DFT results

SnGeSi in P3m1, neutral V_Si (next to 3 Si and 1 Sn), cell size N_atoms = 24 by LDA => near-Fermi-level density of states (DOS, window half-width ≈ 0.4 eV) 0.268 states/eV per atom
TiGeSi(110) surface in Fdd2, film thickness 6.4 Å by r2SCAN => near-Fermi-level density of states (DOS, window half-width ≈ 0.2 eV) 0.576 states/eV per atom
ordered WSe0.25Te1.75 in Pm, neutral Se_Te (site 4 of 7), vs. pure elements, 24 atoms/cell by rev-vdW-DF2 => formation energy -0.7 eV
NbWMoSi6 in Fmm2, neutral V_Si (next to 1 Mo, 1 Nb, 5 Si and 3 W), vs. pure elements, 27 atoms/cell by rev-vdW-DF2 (remark: doubtful: it includes the strain energy of another functional's geometry) => formation energy 2.8 eV
2H-SiC in P63mc, (10-10) surface, 13.4 Å film, hydrogen-capped by r²SCAN+rVV10 (remark: doubtful: it includes the strain energy of another functional's geometry) => surface energy γ relative to the bulk crystal and gas-phase H2 0.176 J m⁻²
CrNbO4 in I-4m2, (100) surface, 7.7 Å film by HSE06 (remark: doubtful: this k-mesh is coarse for a metal) => electron affinity 4.1 eV
NiSi2P3, (010) surface slab, roughly 11 angstroms thick, using the ordered phase's crystallographic axes, outermost phosphorus atoms replaced by antimony by PBEsol => mean NN distance 2.317 Å, height difference Δz between the highest and lowest atoms 10.88 Å, distance from a substituted site to the nearest host atom in the film 2.585 Å
InGa2Al3As6(010) surface in Cm, film thickness 18.3 Å by PBEsol => IP 5.1 eV
Ta2NbC3(001) surface in Immm, film thickness 4.7 Å by PET-MAD-S 1.6 (machine-learned potential) => surface energy σ 3.9 J m⁻²
ordered Ga0.8Al0.2As(010) surface in Cm, film thickness 6.1 Å by AM05 (remark: doubtful: it includes the strain energy of another functional's geometry) => surface energy σ 0.7 J m⁻²
α-quartz germania(0001) surface in P3121, film thickness 7.7 Å by PBE0@PBE => calculated direct band gap 5.148 eV [expt.: bulk GeO2 (hexagonal, quartz type, P3121): band gap 6.6 eV]
LaB5C(110) surface in P4mm, film thickness 11.8 Å by LDA => work function 4.9 eV
chromium dioxide (CrO2), (001) surface slab, ~7 Å thick, outermost O replaced by S by PBEsol => total magnetic moment per atom 0.7 μB/atom
ordered W0.5Mo0.5SSe in Cm, 2D form, 2 layers thick by r²SCAN+D3(BJ) => hole effective mass (harmonic mean over directions) 1.206 mₑ
TaNb2C3(001) surface in Immm, film thickness 9.5 Å by PET-OMAD-S (machine-learned potential) => surface energy σ 3.1 J m⁻²
In3GaAl2N6 in P3m1, neutral Al-on-In antisite (site 3 of 3), 36-atom cell, from the pure elements by PET-OMat-S (machine-learned potential) => formation energy -3.3 eV
K5Sr2Sb3 in I4/mmm by PBE+D4 => volume 42 A^3/atom
In2NAs(11-20) surface in P3m1, film thickness 3.9 Å by revPBE (remark: doubtful: it includes the strain energy of another functional's geometry) => surface energy σ 0.2 J m⁻²
ordered CaTe0.25Se0.75 in Pm-3m by LDA => G_VRH 35.66 GPa, isotropic Young's modulus in the Voigt–Reuss–Hill (VRH) scheme 87.31 GPa, energy of mixing ΔE_mix (reference states: CaTe and CaSe, both in space group Fm-3m) 38.02 meV/atom, isotropic Poisson ratio (VRH) 0.224, longitudinal sound velocity vl (polycrystalline) 4.902 km/s, transverse acoustic velocity vT in polycrystalline form 2.923 km/s
Sn2Si2GeC3 in Fmm2 by MACE-MPA-0 (machine-learned potential) => volume 16 A^3/atom
NiRu(110) surface in P4/mmm, film thickness 7.2 Å by vdW-DF-cx => work function 5.1 eV
NbWTi2O8 in Pm by PBEsol => heat of formation -2.7 eV per atom
PtNiAl3 in P3m1, (11-20) surface, 4.1 Å film by r²SCAN+rVV10 => surface energy σ 1.9 J m⁻²
β-silicon nitride(0001) surface in P63/m, film thickness 7.3 Å by PBE0@PBE => calculated band gap Eg 4.0 eV [expt.: bulk Si3N4 (amorphous): band gap 5.0 eV (approximate value)]